DFT results

Within RPBE on r2SCAN geometries, vacancy-mediated migration of silicon in MoC (space group P-6m2) (on Mo's site, paired with a vacancy of Mo) (remark: not checked against measurements) is found to have a solute–vacancy binding enthalpy at 0 K (positive when the pair is bound) of 0.80 eV.
Within r2SCAN, vacancy-mediated migration of iron in TaN (space group P-62m) (on Ta's site, paired with a vacancy of Ta) (remark: not checked against measurements; may not be converged with the cell's size) is found to have a solute–vacancy binding enthalpy at 0 K (positive when the pair is bound) of -0.29 eV.
Within PBEsol on r2SCAN geometries, Sn migration by the vacancy mechanism in Mo3Al (space group Pm-3n) (on Mo's site, paired with a vacancy of Mo) (remark: not checked against measurements) is found to have a solute–vacancy binding enthalpy at 0 K (positive when the pair is bound) of 1.63 eV.
Ag migration by the vacancy mechanism in ZrC (space group Fm-3m) (on C's site, paired with a vacancy of C) was studied in r2SCAN (remark: not checked against measurements), where its solute–vacancy binding enthalpy at 0 K (positive when the pair is bound) equals 0.13 eV.
Vacancy-mediated migration of bismuth in WSi2 (space group I4/mmm) (on Si's site, paired with a vacancy of Si) was studied in r2SCAN (remark: not checked against measurements; may not be converged with the cell's size), where its solute–vacancy binding enthalpy at 0 K (positive when the pair is bound) equals 1.35 eV.
Within RPBE on r2SCAN geometries, Zn migration by the vacancy mechanism in NbC (space group Fm-3m) (on C's site, paired with a vacancy of C) (remark: not checked against measurements; the ideal crystal is unstable in this method) is found to have a solute–vacancy binding enthalpy at 0 K (positive when the pair is bound) of -0.06 eV.
Vacancy-mediated migration of zinc in Ta2AlC (space group P6_3/mmc) (on Al's site, paired with a vacancy of Al) was studied in RPBE on r2SCAN geometries (remark: not checked against measurements), where its solute–vacancy binding enthalpy at 0 K (positive when the pair is bound) equals -0.05 eV.
Vacancy-mediated migration of antimony in TiN (space group Fm-3m) (on Ti's site, paired with a vacancy of Ti) was studied in optB86b-vdW on r2SCAN geometries (remark: not checked against measurements), where its solute–vacancy binding enthalpy at 0 K (positive when the pair is bound) equals 0.38 eV.
Vacancy-mediated migration of zinc in PtAl2 (space group Fm-3m) (on Al's site, paired with a vacancy of Al) was studied in PBEsol on r2SCAN geometries (remark: not checked against measurements), where its solute–vacancy binding enthalpy at 0 K (positive when the pair is bound) equals 0.00 eV.
Zn migration by the vacancy mechanism in RuSi (space group Pm-3m) (on Si's site, paired with a vacancy of Si) was studied in RPBE on r2SCAN geometries (remark: not checked against measurements; may not be converged with the cell's size), where its solute–vacancy binding enthalpy at 0 K (positive when the pair is bound) equals -0.19 eV.
Vacancy-mediated migration of bismuth in Ta2N (space group P-31m) (on Ta's site, paired with a vacancy of Ta) was studied in optB86b-vdW on r2SCAN geometries (remark: not checked against measurements; the host rearranges differently round the pair and the lone vacancy), where its solute–vacancy binding enthalpy at 0 K (positive when the pair is bound) equals 1.63 eV.
Hf migration by the vacancy mechanism in IrO2 (space group P42/mnm) (on Ir's site, paired with a vacancy of Ir) was studied in optB86b-vdW on r2SCAN geometries (remark: not checked against measurements; a structure wasn't relaxed in its final electronic state), where its solute–vacancy binding enthalpy at 0 K (positive when the pair is bound) equals 0.13 eV.
Vacancy-mediated migration of rhodium in Ni3Si (space group Pm-3m) (on Ni's site, paired with a vacancy of Ni) was studied in RPBE on r2SCAN geometries (remark: not checked against measurements), where its solute–vacancy binding enthalpy at 0 K (positive when the pair is bound) equals 0.07 eV.
Al migration by the vacancy mechanism in TiSi2 (space group Cmcm) (on Si's site, paired with a vacancy of Si, axes a < c < b) was studied in optB86b-vdW on r2SCAN geometries (remark: not checked against measurements), where its solute–vacancy binding enthalpy at 0 K (positive when the pair is bound) equals -0.06 eV.
Within PBEsol on r2SCAN geometries, Pt migration by the vacancy mechanism in ScAl (space group Pm-3m) (on Al's site, paired with a vacancy of Al) (remark: not checked against measurements) is found to have a solute–vacancy binding enthalpy at 0 K (positive when the pair is bound) of 0.37 eV.
Within optB86b-vdW on r2SCAN geometries, vacancy-mediated migration of nickel in TiSi (space group Pnma) (on Si's site, paired with a vacancy of Si, axes b < c < a) (remark: not checked against measurements) is found to have a solute–vacancy binding enthalpy at 0 K (positive when the pair is bound) of 0.10 eV.
Within PBEsol on r2SCAN geometries, vacancy-mediated migration of manganese in MoP (space group P-6m2) (on Mo's site, paired with a vacancy of Mo) (remark: not checked against measurements) is found to have a solute–vacancy binding enthalpy at 0 K (positive when the pair is bound) of 0.01 eV.
Within RPBE on r2SCAN geometries, vacancy-mediated migration of hafnium in IrSi (space group Pnma) (on Ir's site, paired with a vacancy of Ir, axes b < a < c) (remark: not checked against measurements) is found to have a solute–vacancy binding enthalpy at 0 K (positive when the pair is bound) of 0.33 eV.
Vacancy-mediated migration of lanthanum in TaC (space group Fm-3m) (on Ta's site, paired with a vacancy of Ta) was studied in PBEsol on r2SCAN geometries (remark: not checked against measurements), where its solute–vacancy binding enthalpy at 0 K (positive when the pair is bound) equals -0.06 eV.
Within optB86b-vdW on r2SCAN geometries, diffusion of the Mg_Ti-V_Ti complex in Ti2CN (space group I4_1/amd) (an ordered alloy) (remark: not checked against measurements) is found to have a solute–vacancy binding enthalpy at 0 K (positive when the pair is bound) of -0.06 eV.
Vacancy-mediated migration of tin in NbSi2 (space group P6_222) (on Si's site, paired with a vacancy of Si) was studied in PBEsol on r2SCAN geometries (remark: not checked against measurements), where its solute–vacancy binding enthalpy at 0 K (positive when the pair is bound) equals 0.41 eV.
Sb migration by the vacancy mechanism in IrAl (space group Pm-3m) (on Al's site, paired with a vacancy of Al) was studied in RPBE on r2SCAN geometries (remark: not checked against measurements; may not be converged with the cell's size), where its solute–vacancy binding enthalpy at 0 K (positive when the pair is bound) equals 0.64 eV.
Within RPBE on r2SCAN geometries, vacancy-mediated migration of titanium in RuAl (space group Pm-3m) (starting from Ti on Ru's site and a vacancy of Ru, whose lowest pair has Ti moved to Al's site) (remark: not checked against measurements; the host rearranges differently round the pair and the lone vacancy) is found to have a solute–vacancy binding enthalpy at 0 K (positive when the pair is bound) of 0.46 eV.
Within r2SCAN, vacancy-mediated migration of lithium in ZrB2 (space group P6/mmm) (on Zr's site, paired with a vacancy of Zr) (remark: not checked against measurements; may not be converged with the cell's size; a lower, disordered structure isn't counted) is found to have a solute–vacancy binding enthalpy at 0 K (positive when the pair is bound) of -0.53 eV.